Calculated properties

r2SCAN + Landauer transport gives the Σ41 (910)[001] symmetric tilt grain boundary in bcc Mo (remark: this method missed its lab check; may depend on the cell's size; may not be converged) a RA product of 0.375 fΩ m², an average electron reflection coefficient of 31.7 % and a specific Landauer conductance (per unit area) of 0.8449 ×10¹⁵ S/m².

PBEsol with spin–orbit coupling + Landauer transport predicts that the bcc W(110) / Mo-terminated A15 Mo3Al(001) junction (listed bottom to top, 14:4 surface-cell match, strain ≤ 2.6%, close-packed rows parallel) (remark: the same calculation in r2SCAN missed its lab check on sharp joins of pure metals; an idealized interface; may not be converged) has a RA product of 2.47 fΩ m², a 1 − T̄ for electrons incident from the lower W (T̄ = mean transmission probability) of 67.4 %, a mean reflection probability, electrons incident from upper Mo$_{3}$Al of 55.9 % and a specific Landauer conductance (per unit area) of 0.2501 ×10¹⁵ S/m².

r2SCAN + Landauer transport predicts that the Σ61 (954)[-111] symmetric tilt grain boundary in fcc Rh (remark: this method missed its lab check; may not be converged) has a RA product of 0.398 fΩ m², an average electron reflection coefficient of 47.9 % and a specific Landauer conductance (per unit area) of 1.203 ×10¹⁵ S/m².

PBEsol + Landauer transport gives the bcc Nb(110) / bcc Mo(110) junction (layers bottom-up, max. strain 2.4%, close-packed directions parallel) (remark: the same calculation in r2SCAN missed its lab check; an idealized interface) a RA product of 0.790 fΩ m², a 1 − T̄ for electrons incident from the lower Nb (T̄ = mean transmission probability) of 63.1 %, a ⟨R⟩ for electrons impinging from the top Mo lead of 42.3 % and a specific Landauer conductance (per unit area) of 0.6678 ×10¹⁵ S/m².

r2SCAN + Landauer transport predicts that the asymmetric 85° grain boundary (1 -1 0 1)/(-5 6 -1 -7) in hcp Ru (remark: this method missed its lab check) has a RA product of 0.634 fΩ m², a mean reflection coefficient for electrons arriving from the (1 -1 0 1) grain of 50.7 %, a mean reflection coefficient for electrons arriving from the (-5 6 -1 -7) grain of 51.6 % and a specific Landauer conductance (per unit area) of 0.8066 ×10¹⁵ S/m².

PBEsol with spin–orbit coupling + Landauer transport gives an asymmetric Σ3 (55-4)/(-1-18) grain boundary with a [1-10] tilt axis in bcc Ta (remark: the same calculation in r2SCAN missed its lab check) a RA product of 0.507 fΩ m², a mean reflection coefficient for electrons arriving from the (55-4) grain of 46.8 %, a mean reflection coefficient for electrons arriving from the (-1-18) grain of 48.1 % and a specific Landauer conductance (per unit area) of 0.9357 ×10¹⁵ S/m².

r2SCAN + Landauer transport predicts that the Σ17 (223)/[1-10] symmetrical tilt grain boundary in fcc aluminum (remark: this method missed its lab check) has a RA product of 0.355 fΩ m², an average electron reflection coefficient of 33.2 % and a specific Landauer conductance (per unit area) of 0.9354 ×10¹⁵ S/m².

PBEsol with spin–orbit coupling + Landauer transport predicts that the Σ59 (7-13)[11-2] symmetric tilt grain boundary in rock-salt TaC (remark: the same calculation in r2SCAN missed its lab check on pure metals' clean boundaries) has a RA product of 1.33 fΩ m², an average electron reflection coefficient of 58.2 % and a specific Landauer conductance (per unit area) of 0.4361 ×10¹⁵ S/m².

LAK + Landauer transport gives the hcp Ru(0001)/HfN(001)/hcp Ru(0001) sandwich with 4 atomic layers of rock-salt HfN (bottom layer first, near-coincidence cell with 5, 3 and 5 surface unit cells, strain no more than 2.3%, twist angles between neighbouring crystals' close-packed directions θ$_{1}$ = 14°, θ$_{2}$ = 14°) (remark: the same calculation in r2SCAN missed its lab check on sharp joins of pure metals; an idealized interface) a RA product of 3.58 fΩ m², an average electron reflection coefficient of 85.9 % and a specific Landauer conductance (per unit area) of 0.2402 ×10¹⁵ S/m².

PBEsol + Landauer transport predicts that a rock-salt TaC(001) barrier layer of 4 atomic planes between fcc Cu(111) leads (stacking sequence from the bottom, 9:5:9 surface-cell match, coherency strain at most 1.3%, relative azimuthal rotation of close-packed rows between neighbours 16° then 16°, untwinned leads of identical orientation) (remark: the same calculation in r2SCAN missed its lab check on sharp joins of pure metals; an idealized interface) has a RA product of 1.99 fΩ m², an average electron reflection coefficient of 68.9 % and a specific Landauer conductance (per unit area) of 0.3465 ×10¹⁵ S/m².

r2SCAN + Landauer transport predicts that the fcc gold grain boundary (Σ5, symmetric tilt, (310) plane, [001] axis) (remark: this method missed its lab check) has a RA product of 0.211 fΩ m², an average electron reflection coefficient of 15.8 % and a specific Landauer conductance (per unit area) of 0.7482 ×10¹⁵ S/m².

PBEsol + Landauer transport gives the CsCl-type RuAl(110) / 4 atomic planes of Mo2N (fcc metal with ordered N in half of its octahedral holes)(001) / CsCl-type RuAl(110) junction (bottom layer first, near-coincidence cell with 7, 5 and 7 surface unit cells, strain no more than 1.2%, twist angles between neighbouring crystals' close-packed directions θ$_{1}$ = 9°, θ$_{2}$ = 9°) (remark: the same calculation in r2SCAN missed its lab check on sharp joins of pure metals; an idealized interface) a RA product of 3.43 fΩ m², an average electron reflection coefficient of 82.4 % and a specific Landauer conductance (per unit area) of 0.2404 ×10¹⁵ S/m².

LAK + Landauer transport predicts that the Ir2Si-terminated MnP-type IrSi(101) / 7 atomic planes of Ta-terminated rock-salt TaN(111) / Ir2Si-terminated MnP-type IrSi(101) junction (stacking sequence from the bottom, 4:12:4 surface-cell match, coherency strain at most 3.1%, relative azimuthal rotation of close-packed rows between neighbours 13° then 13°, untwinned leads of identical orientation) (remark: the same calculation in r2SCAN missed its lab check on sharp joins of pure metals; an idealized interface; a layer is distorted or partly rebuilt; a lower structure may exist) has a RA product of 10.4 fΩ m², an average electron reflection coefficient of 69.4 % and a specific Landauer conductance (per unit area) of 0.06651 ×10¹⁵ S/m².

r2SCAN + Landauer transport predicts that the (0001) twin boundary in WC-type WC (remark: this method missed its lab check on pure metals' clean boundaries; may not be converged) has a RA product of 10.9 fΩ m², an average electron reflection coefficient of 70.9 % and a specific Landauer conductance (per unit area) of 0.06528 ×10¹⁵ S/m².

LAK + Landauer transport predicts that the fcc copper (111) junction containing 3 hydrogen atoms per square nanometre at the interface (bottom-up layer sequence, 0° between close-packed rows, leads aligned with one another) (remark: the same calculation in r2SCAN missed its lab check on sharp joins of pure metals; an idealized interface) has a RA product of 0.0808 fΩ m², an average electron reflection coefficient of 8.27 % and a specific Landauer conductance (per unit area) of 1.023 ×10¹⁵ S/m².

LAK + Landauer transport predicts that the Σ13 (431)[-111] symmetric tilt grain boundary in fcc Ag (remark: the same calculation in r2SCAN missed its lab check) has a RA product of 0.130 fΩ m², an average electron reflection coefficient of 10.4 % and a specific Landauer conductance (per unit area) of 0.8016 ×10¹⁵ S/m².

r2SCAN + Landauer transport gives the asymmetric 96° grain boundary (1 1 -3)/(-1 2 0) in C54 TiSi2 (with a the shortest axis and c the longest) (remark: this method missed its lab check on pure metals' clean boundaries; a lower structure may exist) a RA product of 2.33 fΩ m², a mean reflection coefficient for electrons arriving from the (1 1 -3) grain of 57.6 %, a mean reflection coefficient for electrons arriving from the (-1 2 0) grain of 60.4 % and a specific Landauer conductance (per unit area) of 0.2534 ×10¹⁵ S/m².

LAK + Landauer transport gives the (113) twin grain boundary in MnP-structured NiSi (remark: the same calculation in r2SCAN missed its lab check on pure metals' clean boundaries) a RA product of 2.21 fΩ m², an average electron reflection coefficient of 55.4 % and a specific Landauer conductance (per unit area) of 0.2513 ×10¹⁵ S/m².

r2SCAN + Landauer transport predicts that the (31-42) twin grain boundary in WC-structured MoP (remark: this method missed its lab check on pure metals' clean boundaries) has a RA product of 2.13 fΩ m², an average electron reflection coefficient of 57.8 % and a specific Landauer conductance (per unit area) of 0.2710 ×10¹⁵ S/m².

LDA + Landauer transport predicts that the (110) twin boundary in B20 CoSi (remark: the same calculation in r2SCAN missed its lab check on pure metals' clean boundaries; a lower structure may exist; sensitive to the cell, as the crystal has few channels; may not be converged; its magnetic state is unsure) has a RA product of 20.8 fΩ m², an average electron reflection coefficient of 62.1 % and a specific Landauer conductance (per unit area) of 0.02983 ×10¹⁵ S/m².

PBEsol + Landauer transport predicts that the asymmetric 40.5° grain boundary (5 -14 3)/(-5 -13 6) (Σ23) in CsCl-type ScAl (remark: the same calculation in r2SCAN missed its lab check on pure metals' clean boundaries; may depend on the cell's size; may not be converged) has a RA product of 4.36 fΩ m², an average electron reflection coefficient of 62.3 % and a specific Landauer conductance (per unit area) of 0.1431 ×10¹⁵ S/m².

PBEsol + Landauer transport predicts that the FeB-type TiSi(010) / 7.7 O atoms per nm² / FeB-type TiSi(010) junction (listed from the bottom up, close-packed rows parallel) (remark: the same calculation in r2SCAN missed its lab check on sharp joins of pure metals; an idealized interface) has a RA product of 6.21 fΩ m², an average electron reflection coefficient of 61.6 % and a specific Landauer conductance (per unit area) of 0.09927 ×10¹⁵ S/m².

r2SCAN + Landauer transport gives the hcp Ru(0001) / ~10 Å melt-quenched W$_{5}$Si$_{3}$ / hcp Ru(0001) junction (arithmetic mean of 3 small samples, bottom-up order, close-packed directions of the two crystals parallel) (remark: this method missed its lab check on sharp joins of pure metals; a learned potential made the glass) a RA product of 2.63 fΩ m².

PBEsol + Landauer transport predicts that the fcc Ir(111)/TiN(111)/fcc Ir(111) junction with 15 atomic layers of N-terminated rock-salt TiN (bottom-up layer order, 16:13:16 surface meshes in the common cell, largest strain 0.5%, in-plane misorientation of close-packed rows 14° between layers 1 and 2 and 14° between layers 2 and 3, twinned electrodes) (remark: the same calculation in r2SCAN missed its lab check on sharp joins of pure metals; an idealized interface; a lower structure may exist) has a RA product of 2.42 fΩ m², an average electron reflection coefficient of 82.2 % and a specific Landauer conductance (per unit area) of 0.3391 ×10¹⁵ S/m².